Crystal, Method, Remark, Result
amorphous Si₀.₅₅La₀.₄B₀.₀₅O₁.₇₇₅, r2SCAN+rVV10, a learned potential made the glass, density ρ 4.232 g/cc; E 71.9 GPa; average cation CN 5.28; average bond length 2.113 Å; energy of formation ΔE_f -3.31 eV per atom
amorphous Ge₂₁Sb₄₃Se₃₆, r2SCAN+rVV10, a learned potential made the glass, density ρ 5.400 g/cc; E 28.5 GPa; mean coordination number ⟨r⟩ 2.94; average bond length 2.653 Å; energy of formation ΔE_f -0.0431 eV per atom
amorphous Hf₀.₃₄Y₀.₂₇Si₀.₂₁Sr₀.₁₈O₁.₆₈₅, r2SCAN+rVV10, a learned potential made the glass, density ρ 5.994 g/cc; E 92.6 GPa; average cation CN 5.91; average bond length 2.196 Å; energy of formation ΔE_f -3.56 eV per atom
amorphous As₅Se₇Te₈₈, r2SCAN+rVV10, a learned potential made the glass, density ρ 5.704 g/cc; E 19.3 GPa; mean coordination number ⟨r⟩ 2.31; average bond length 2.810 Å; energy of formation ΔE_f 0.121 eV per atom
amorphous Si₀.₅₂Y₀.₂₁Mg₀.₁₇Al₀.₁OxNy (N/(N+O) = 0.2), r2SCAN+rVV10, a learned potential made the glass, density ρ 3.439 g/cc; E 120 GPa; average cation CN 4.76; average bond length 1.951 Å; energy of formation ΔE_f -2.80 eV per atom
amorphous In₀.₅₃Sn₀.₃₄Ga₀.₁₃O₁.₆₇, r2SCAN+rVV10, a learned potential made the glass, density ρ 6.566 g/cc; E 109 GPa; average cation CN 5.61; average bond length 2.100 Å; energy of formation ΔE_f -1.80 eV per atom
amorphous Al₀.₆₁Mg₀.₃₉OxNy (N/(N+O) = 0.47), r2SCAN+rVV10, a learned potential made the glass, density ρ 2.956 g/cc; E 163 GPa; average cation CN 4.24; average bond length 1.939 Å; energy of formation ΔE_f -2.16 eV per atom
"a-HfO2–Al2O3–La2O3–ZrO2 (57.9 mol% HfO2, 16.4 mol% Al2O3, 9.4 mol% La2O3, 16.4 mol% ZrO2)", r2SCAN+rVV10, a learned potential made the glass, density ρ 7.095 g/cc; E 142 GPa; average cation CN 6.07; average bond length 2.128 Å; energy of formation ΔE_f -3.62 eV per atom
amorphous Si₀.₉₃Zr₀.₀₇OxNy (N/(N+O) = 0.49), r2SCAN+rVV10, a learned potential made the glass, density ρ 2.979 g/cc; E 158 GPa; average cation CN 4.09; average bond length 1.730 Å; energy of formation ΔE_f -1.97 eV per atom
amorphous Ge45Ga8Se28S19, r2SCAN+rVV10, a learned potential made the glass, density ρ 4.447 g/cc; E 39.3 GPa; mean coordination number ⟨r⟩ 3.12; average bond length 2.439 Å; energy of formation ΔE_f -0.198 eV per atom
amorphous Zr92La8 oxynitride with 42% N, r2SCAN+rVV10, a learned potential made the glass, density ρ 5.575 g/cc; E 140 GPa; average cation CN 6.03; average bond length 2.186 Å; energy of formation ΔE_f -2.78 eV per atom
amorphous Al₀.₈Zr₀.₂OxNy (N/(N+O) = 0.15), r2SCAN+rVV10, a learned potential made the glass, density ρ 3.725 g/cc; E 158 GPa; average cation CN 4.78; average bond length 1.901 Å; energy of formation ΔE_f -2.98 eV per atom
amorphous Y45Zr33Ti22, r²SCAN, a learned potential made the glass, density ρ 5.110 g/cc; mean coordination number ⟨r⟩ 11.9; average bond length 3.309 Å; energy of formation ΔE_f 0.193 eV per atom
amorphous Sn₀.₇₉Ga₀.₂₁O₁.₈₉₅, r2SCAN+rVV10, a learned potential made the glass, density ρ 6.435 g/cc; E 133 GPa; average cation CN 5.70; average bond length 2.043 Å; energy of formation ΔE_f -1.78 eV per atom
amorphous B42Al28Ge22P8 oxide, r2SCAN+rVV10, a learned potential made the glass, density ρ 2.854 g/cc; E 64.4 GPa; average cation CN 3.77; average bond length 1.616 Å; energy of formation ΔE_f -2.48 eV per atom
amorphous B₁₃Si₁₈Ti₅₈Zr₁₁, r²SCAN, a learned potential made the glass, density ρ 4.694 g/cc; mean coordination number ⟨r⟩ 11.7; average bond length 2.793 Å; energy of formation ΔE_f -0.358 eV per atom
amorphous Hf63Zr37 oxide, r2SCAN+rVV10, a learned potential made the glass, density ρ 7.975 g/cc; E 154 GPa; average cation CN 6.42; average bond length 2.117 Å; energy of formation ΔE_f -3.70 eV per atom
amorphous B₂₀Fe₄₆Ga₇Ni₂₇, r²SCAN, a learned potential made the glass, density ρ 7.697 g/cc; mean coordination number ⟨r⟩ 12.0; average bond length 2.447 Å; energy of formation ΔE_f -0.0399 eV per atom
amorphous Nb₀.₂₈Hf₀.₂₂Te₀.₅O₂.₁₄, r2SCAN+rVV10, a learned potential made the glass, density ρ 5.823 g/cc; E 69.4 GPa; average cation CN 4.95; average bond length 1.998 Å; energy of formation ΔE_f -2.20 eV per atom
amorphous Co₆₀P₂₀Si₅Zr₁₅, r²SCAN, a learned potential made the glass, density ρ 7.507 g/cc; mean coordination number ⟨r⟩ 11.7; average bond length 2.594 Å; energy of formation ΔE_f -0.394 eV per atom
amorphous As₁₆Te₈₄, r2SCAN+rVV10, a learned potential made the glass, density ρ 5.627 g/cc; E 18.0 GPa; mean coordination number ⟨r⟩ 2.35; average bond length 2.777 Å; energy of formation ΔE_f 0.126 eV per atom
amorphous Si₀.₈₆Al₀.₁₄O₁.₉₃, r2SCAN+rVV10, a learned potential made the glass, density ρ 2.329 g/cc; E 74.4 GPa; average cation CN 4.01; average bond length 1.635 Å; energy of formation ΔE_f -2.98 eV per atom
amorphous Al₀.₅₇Hf₀.₄₃OxNy (N/(N+O) = 0.2), r2SCAN+rVV10, a learned potential made the glass, density ρ 6.516 g/cc; E 150 GPa; average cation CN 5.10; average bond length 1.974 Å; energy of formation ΔE_f -3.00 eV per atom
amorphous Fe₃₈Ni₃₈P₂₄, r²SCAN, a learned potential made the glass, density ρ 7.411 g/cc; mean coordination number ⟨r⟩ 11.8; average bond length 2.507 Å; energy of formation ΔE_f -0.230 eV per atom
amorphous Si₀.₈₆B₀.₁₄O₁.₉₃, r2SCAN+rVV10, a learned potential made the glass, density ρ 2.174 g/cc; E 59.0 GPa; average cation CN 3.86; average bond length 1.594 Å; energy of formation ΔE_f -2.92 eV per atom
amorphous Sn₀.₆₈Zn₀.₂₃Hf₀.₀₉O₁.₇₇, r2SCAN+rVV10, a learned potential made the glass, density ρ 6.619 g/cc; E 124 GPa; average cation CN 5.60; average bond length 2.055 Å; energy of formation ΔE_f -1.90 eV per atom
amorphous B₂₆Co₅₆Hf₁₈, r²SCAN, a learned potential made the glass, density ρ 10.18 g/cc; mean coordination number ⟨r⟩ 11.7; average bond length 2.494 Å; energy of formation ΔE_f -0.195 eV per atom
amorphous Ga17Se52S31, r2SCAN+rVV10, a learned potential made the glass, density ρ 3.762 g/cc; E 17.6 GPa; mean coordination number ⟨r⟩ 2.46; average bond length 2.316 Å; energy of formation ΔE_f -0.192 eV per atom
amorphous Zn₀.₆₇Sn₀.₃₃O₁.₃₃, r2SCAN+rVV10, a learned potential made the glass, density ρ 6.112 g/cc; E 115 GPa; average cation CN 4.84; average bond length 2.028 Å; energy of formation ΔE_f -1.66 eV per atom
amorphous As₁₈S₄₁Sb₃₁Se₁₀, r2SCAN+rVV10, a learned potential made the glass, density ρ 4.287 g/cc; E 18.9 GPa; mean coordination number ⟨r⟩ 2.55; average bond length 2.507 Å; energy of formation ΔE_f -0.129 eV per atom
amorphous Fe63B14Co13W10, r²SCAN, a learned potential made the glass, density ρ 9.212 g/cc; mean coordination number ⟨r⟩ 12.4; average bond length 2.535 Å; energy of formation ΔE_f 0.125 eV per atom
amorphous Hf₀.₅₇Zr₀.₃₃Al₀.₁O₁.₉₅, r2SCAN+rVV10, a learned potential made the glass, density ρ 7.642 g/cc; E 147 GPa; average cation CN 6.24; average bond length 2.094 Å; energy of formation ΔE_f -3.66 eV per atom